Calculations on ordered CoSi<sub>0.25</sub>Ge<sub>0.75</sub> (space group R3) (biaxial ε<sub>∥</sub> = +3%, (0001) plane) with GGA-PBEsol yield an E(ε) − E(0) of 23.05 meV per atom and an average in-plane stress (tensile positive) of 10.09 GPa. With GGA-PBEsol, we obtain for ordered Ba<sub>0.5</sub>Sr<sub>0.5</sub>ZrO<sub>3</sub> (space group Amm2) (+3.38% shear, axes [100] and [010]) an E(ε) − E(0) of 4.002 meV per atom and a shear stress τ of 2.629 GPa. With CHGNet 0.3.0+D3(BJ) (machine-learned potential), we obtain for SnPbSr<sub>2</sub>O<sub>6</sub> (space group C2/m) (biaxial ε<sub>∥</sub> = +3%, (001) plane) an E(ε) − E(0) of 11.73 meV per atom and an average in-plane stress (tensile positive) of 4.260 GPa. With MACE-MPA-0 (machine-learned potential), we obtain for CaLu2ZrCu4 (space group R-3m) (-0.75% uniaxial strain along [0001]) an E(ε) − E(0) of 0.257 meV per atom and a uniaxial stress σ (positive in tension) of -0.550 GPa. Calculations on an isolated sheet of ordered AlSe<sub>0.5</sub>S<sub>0.5</sub> (biaxially strained in plane by -1.5%) with PBE+D3 yield an E(ε) − E(0) of 4.309 meV per atom and an average in-plane stress (tensile positive) of -1.581 N/m. Calculations on LaLuO3 (space group Pnma) (+1% uniaxial strain along [001]) with MACE-MPA-0+D3(BJ) (machine-learned potential) yield an E(ε) − E(0) of 0.820 meV per atom and a uniaxial stress σ (positive in tension) of 1.842 GPa. Calculations on rock-salt HfC (space group Fm-3m) (+1% biaxial strain in the (110) plane, other dimensions held) with PET-MAD-S 1.6 (machine-learned potential) yield an E(ε) − E(0) of 4.168 meV per atom and an average in-plane stress (tensile positive) of 5.261 GPa. Calculations on an isolated sheet of W<sub>2</sub>NbS<sub>6</sub> (biaxially strained in plane by -1%) with MACE-MPA-0 (machine-learned potential) yield an E(ε) − E(0) of 2.992 meV per atom and an average in-plane stress (tensile positive) of -1.626 N/m.